Computed values

Formula & Symmetry & Case & Theory & Formation energy [eV/atom] \\
\hline
ordered Sn0.5Si0.5N & Ima2, #46 & - & r2SCAN & -0.54 \\
ScU3Co6Ge2 & P3m1 & - & PBEsol & -0.41 \\
Y8ON3 & C222 & - & SevenNet-0 (machine-learned potential) & -1.35 \\
InGa2Te3 & Cm & sheet, 1 layer & rVV10 & -0.22 \\